Calculated properties

the elementary step CH3OH* → CH3O* + H* on F-covered Mo(110) with 7.1 preadsorbed F atoms per nm² (1.12 nm² cell) was studied in optB88-vdW//rev-vdW-DF2 (remark: not checked against measurements), where its reaction energy for separately adsorbed reactants and products equals -1.07 eV.

Within ωB97M-V/SMD//B3LYP-D4, borosilicate glass B-O scission by H3PO4 (aqueous, cluster model BF2-OSi(OH)3) (3 further explicit waters, etchant at 1 mol/L, associative path) (remark: this method missed its lab check; rough, as its top isn't a saddle) is found to have an electronic part (gas phase) of the Gibbs activation barrier at 25 °C of 63.6 kJ/mol, a continuum solvation component of the Gibbs free energy barrier at 25 °C of 18.7 kJ/mol, a ZPE correction to the activation free energy at 25 °C of -4.3 kJ/mol, a thermal enthalpy contribution to the Gibbs free energy of activation at 25 °C of 1.4 kJ/mol and an entropic contribution (−TΔS‡) to the Gibbs free energy of activation at 25 °C of -4.5 kJ/mol.

tetragonal (P42/nmc) ZrO2 with Sc on 6.25% of the cation sites and compensating vacancies on 1.56% of the O sites (clamped to the polar phase's (111) plane at 0% biaxial strain, in its own lowest orientation, one quasi-random Zr30Sc2O63 cell) was studied in DFT-LDA (remark: the same calculation in r2SCAN+rVV10 missed its lab check), where its total energy relative to the ferroelectric orthorhombic (Pca2_1) film equals -5.6 meV per formula unit.

Within HSE06-D3(BJ)//r2SCAN+rVV10, the etch step (*Ge)3GeCl + H2O(g) → (*Ge)3Ge(OH) + HCl(g) (H2O replacing Cl) on Ge(111), with one Cl on each top Ge atom (1.25 nm² cell) (remark: r2SCAN+rVV10 missed its lab check on barriers) is found to have a reaction barrier measured from the adsorbed initial state of 0.99 eV, an ETS (relative to separated reactants) of 0.87 eV, an Ea,rev (from adsorbed products) of 0.54 eV and a ΔE_overall (maximum of later-state minus earlier-state energy, incl. desorption) of 0.99 eV.

Within HSE06 on r2SCAN+rVV10 geometries, wurtzite GaN with 16.7% B on the cation sublattice ((0001) film at -2% biaxial strain, one quasi-random Ga40B8N48 cell, uniform polarization reversal through the layered hexagonal structure) is found to have a calculated E_gap (at the transition state) of 3.35 eV.

Within r2SCAN+rVV10, the reaction Ti-O + NH3 → Ti-NH2 + H-O of one molecule with one Ti-O bond in amorphous TiO2 (at one 1.92 Å bond picked as typical, with the attacked Ti bonded to 6 O, and the leaving O to 3 Ti at angles of 97° and 155° to the bond, in the product) (remark: a learned potential made the glass; other bonds change too; the attacked bond doesn't fully break) is found to have a partial charge of the attacked titanium from Bader analysis of 2.31 e, a partial charge (Bader) on the leaving O of -1.23 e, an AIM charge on the nitrogen atom from the reactant molecule of -1.34 e and a Bader charge q(H) of the transferred atom of 0.66 e.

P substituting for Ru at the metastable form of the coincidence interface of RuAl(110) with O-terminated α-quartz SiO2(0001) (substituting for Ru 1.0 Å from the interface plane, one solute atom per 1.26 nm², matched at 10:6 surface cells, rotated by 0°, SiO2 strained by 1.1% and -1%) was studied in r2SCAN meta-GGA (remark: not checked against measurements; an idealized interface, with no sites tried inside the SiO2; the partner has distorted; the clean interface may be only metastable; the host has moments that may be an artifact; the interface was relaxed in a higher electronic state; the solute relaxes over 1 Å off that site), where its solute binding energy relative to a substitutional site in bulk RuAl, negative if bound equals -3.68 eV.

tricarbonyl(2,3-dimethylbutadiene)ruthenium adsorbed on α-cristobalite SiO2(101) with 2.4 OSiMe3 and 2.4 OH per nm² (coverage 0.61 per nm², intact) was studied in rev-vdW-DF2//r2SCAN+rVV10 (remark: not checked against measurements; distant slab atoms move, so it may depend on the cell's size; one of several forms of this termination), where its adsorbate binding energy Eb (more negative = stronger binding) equals -0.55 eV.

The reaction Hf(NO3)4 → Hf(NO3)3* + NO3* on amorphous HfO2 with 6.7 OH/nm² (1.19 nm² cell, gas at 10 Pa) was studied in transition-state theory on ωB97M-V//r2SCAN+rVV10 (remark: r2SCAN+rVV10 missed its lab check on sticking probabilities; a higher saddle may lie on the way; a lower, reacted state exists; one patch of a glass that a learned potential made), where its activation energy of the reaction from the adsorbed state, from the local Arrhenius slope at 250 °C equals 0.20 eV, its log10(k/s⁻¹) from the adsorbed state at 250 °C equals 11.8, its log10 of the reverse rate constant in s⁻¹ at 250 °C equals 8.2 and its log10 of the forward rate per site in s⁻¹ at 250 °C, ignoring the reverse reaction equals 4.0.

the aqueous reaction of H2SO4 with Ti(OH)3-NHTi(OH)3 (a model cluster for the oxidised surface of titanium nitride) that breaks the Ti–N bond (3 further explicit waters, etchant at 1 mol/L, its parts already together, a path on which the metal first binds the new group) was studied in r2SCAN-D4/SMD//B3LYP-D4 (remark: this method missed its lab check; no saddle was found, so a constrained structure stands in for it; includes the metal's uptake of water; the metal may hold too few waters; forms with a further bridge, which can be much lower, were left out), where its Gibbs free energy of TS3 (Ti-N bond cleavage) relative to the separated reactants at 25 °C equals -57.8 kJ/mol.

the gas-phase reaction Co(EtCp)2 → Co + [CH3][CH2][C]1[CH][CH][CH][CH]1[CH]1[CH][CH][CH][C]1[CH2][CH3] was studied in transition-state theory on PBE0-D3(BJ) with Lindemann falloff (remark: the same calculation in ωB97M-V missed its lab check on main-group rates; the saddle lies below the separated products; a ground state's spin is unsure; a bond opens before this saddle, over an unknown barrier; the products need a change of spin), where its log10 of the upper-bound first-order rate constant (s⁻¹) at 300 °C under 100 Pa of N2 equals -17.9.

the gas-phase dissociative electron attachment e⁻ + ZnEt(OSiH3) → Zn(OSiH3) + C2H5⁻ was studied in B2GP-PLYP-D3(BJ)//ωB97X-D3(BJ) (remark: not checked against measurements), where its 0 K thermochemical threshold energy equals 3.29 eV.

Within scalar-relativistic CCSD(T), a neutral Rb atom interacting with a neutral Sb atom in vacuum (lowest electronic state found, spin-unrestricted) (remark: unlike r2SCAN's) is found to have a N↑ − N↓ at 2.4 Å separation of 0.00.

A Si atom (bonded to 4 O at 1.62 to 1.63 Å; 5.5 Å into the amorphous SiO2 from the interface at the C face (000-1) of 4H-SiC) in a stack of nitrided SiO2 on the polar faces of 4H-SiC was studied in r2SCAN ΔSCF on HSE06 geometries (remark: atoms' shifts narrowly missed their lab check; one small model of the interface; the frozen core made Si's shifts 12% too large in test molecules; includes this model's interface dipole), where its Si 2p XPS peak shift toward higher binding energy from the average position inside the 4H-SiC equals 2.77 eV.

Within r2SCAN+rVV10 on rescaled r2SCAN geometries, C bound to the Al vacancy in trinickel aluminide (Ni3Al) [Pm-3m] (C next to 6 Ni, including the vacancy's formation, C taken from diamond, removed Al referred to the pure element) (remark: not checked against measurements; run without spin, though r2SCAN would give the crystal moments) is found to have an energy of solution ΔE_sol (ZPE not included) of 3.40 eV.

a lone Ir adatom on a single pseudomorphic Ir layer supported on Rh(111) was studied in DFT (PBEsol) (remark: not checked against measurements; the added element's arrangement is assumed), where its hopping diffusion barrier E_hop along the lowest-barrier direction equals 0.357 eV.

Within r2SCAN+rVV10, Au adatom on freestanding monolayer 1T-HfS2 (remark: depends on the cell's size; not checked against measurements) is found to have a ΔHf(q = 0) vs fcc Au of 2.48 eV.

monoclinic (P21/c) Hf0.5Zr0.5O2 with In on 6.25% of the cation sites and Ta on 6.25% of the cation sites (stress-free, one quasi-random Hf14Zr14In2Ta2O64 cell) was studied in r2SCAN+rVV10, where its mean strain-clamped static permittivity, electronic plus ionic equals 18.9, its lowest principal static dielectric constant at constant strain equals 15.4, its middle eigenvalue of the static dielectric tensor at fixed strain equals 19.9 and its ε_max^S (static, largest principal value) equals 21.4.

Within r2SCAN meta-GGA, a W dopant on a Nb site in niobium(III) nitride (NbN) [P-6m2] (remark: not checked against measurements) is found to have a heat of solution of tungsten (references: bulk W and bulk Nb) of 1.50 eV.

a neutral Sr atom interacting with a neutral Cd atom in vacuum (lowest electronic state found, the interaction energy over the bare nuclei's repulsion) was studied in scalar-relativistic r2SCAN (remark: not checked against measurements), where its φ(r = 2.2 Å) equals 0.000302, its φ(r = 2.4 Å) equals 0.000190, its φ(r = 2.6 Å) equals 0.000124, its φ(r = 2.8 Å) equals 7.21e-05, its φ(r = 3 Å) equals 3.23e-05 and its φ(r = 3.25 Å) equals 2.62e-06.

the dissociation of gaseous AlH(AsH3) into AlH and AsH3 was studied in ωB97M-V//ωB97X-D3(BJ) (remark: not checked against measurements; the neutral has a lower form), where its dissociation energy at 0 K equals 0.14 eV.

the gas-phase reaction RuO4 → RuO3 + O was studied in a collision-limit estimate on ωB97M-V//PBE0-D3(BJ) with Lindemann falloff (remark: not checked against measurements; unsure, as CCSD(T) disagrees; the products need a change of spin), where its log10 of the upper-bound first-order rate constant (s⁻¹) at 300 °C under 100 Pa of N2 equals -14.3.

Within PBE0-D3(BJ)//ωB97X-D3(BJ), the gas-phase EI fragmentation pathway AsCl2Br + e⁻ → AsCl2 + Br⁺ + 2e⁻ (remark: not checked against measurements) is found to have a 0 K thermochemical threshold energy of 14.36 eV.

dissociative ionization of gas-phase NH2OH by electron impact to give HONH⁺ + H + 2e⁻ (parent molecule: hydroxylamine) was studied in CCSD(T)//ωB97X-D3(BJ), where its 0 K thermochemical threshold energy equals 13.05 eV.

Within r2SCAN meta-GGA, As-substituted 4H-SiC (P63mc, 2.08% of Si atoms replaced, dopant density 1.0×10²¹ cm⁻³) (periodic array of neutral dopants, site beside 4 C (quasi-cubic), at the undoped r2SCAN lattice, site symmetry 3m, no spin-orbit coupling) (remark: not checked against measurements; another form is close in energy, and other methods may prefer it) is found to have a Fermi energy EF above the conduction-band minimum (CBM) of 0.315 eV.

oxygen-vacancy–hydrogen complex near the interface of an amorphous Al2O3 film on amorphous InGaZnO4 (2.4 Å into the amorphous InGaZnO4 from interface 1) was studied in HISS (remark: one site in one model; the glass itself may hold the carrier; the passivant doesn't stay bonded at the defect; a nearby site is lower; a lower state of another sort isn't counted; includes a wider rearrangement of the stack; the same calculation in HSE06 missed its lab check), where its thermodynamic transition level ε(+3/+1) relative to the valence band maximum of amorphous InGaZnO4 equals 3.38 eV.

Within scalar-relativistic CCSD(T), a neutral N atom interacting with a neutral Si atom in vacuum (lowest electronic state found, head-on collision, by centre-of-mass energy) (remark: not checked against measurements) is found to have a r_min(E = 1000 eV) of 0.3052 Å.

A C atom (in CH3Zn; bonded to 3 H and Zn) of reacted ZnMe2 (split into CH3Zn (on Ru) and CH3 (on Al and Ru)) on bare, unpassivated (110) RuAl (coverage 1.00 per nm²) was studied in r2SCAN+rVV10 (remark: other products may be lower), where its C–H bond length equals 1.09 Å, its C–Zn bond length equals 1.94 Å and its height along the surface normal, measured from the adsorbate-free slab's topmost heavy atom equals 4.0 Å.

O_i diffusion in zinc-blende indium monophosphide (path: the lowest for long-range travel, charge 0) was studied in DFT (PBEsol), where its diffusion energy barrier equals 1.92 eV.

Within a mean-field microkinetic model on r2SCAN+rVV10//rev-vdW-DF2 (worse than guessing on published processes), Ru thermal ALD process [RuCl2(CO)3]2/N2H4 on Ru(0001) (doses: 10 Pa for 2 s then 100 Pa for 10 s, with 5 s purges) (remark: this model missed its lab check; depends on steps whose barriers are unknown; the model has no sink for the precursor's carbon, so any that stays limits growth; unlimited, CVD-like growth from an endless supply of gas; the outcome rests on a by-product's vapour pressure, which is very unsure) is found to have a net Ru growth per cycle at 400 °C of 2.0 atoms/nm².

Within HSE06 hybrid DFT, V_O in the m-HfO2(010)/W(110) stack (two W(110) electrodes, O excess of 5.6 nm⁻²) (4.6 Å from the electrode's outer plane at interface 2, in the monoclinic HfO2, at a site bonded to 3 Hf, 9.4×10¹³ per cm²) (remark: one site in one model; not checked against measurements) is found to have an E_f at the electrode's EF (O2 molecule reference) of 6.11 eV, an O scavenging energy, site to electrode interstitial (negative if favorable) of 6.67 eV and an energy change on moving this site's O atom to the closer interface (negative if energetically favorable) of 2.45 eV.

Na atom occupying the B lattice site of a freestanding h-BN single layer was studied in rev-vdW-DF2 (remark: not checked against measurements), where its energy of formation of the charge-neutral defect, using elemental bcc Na and α-phase B as references equals 6.95 eV.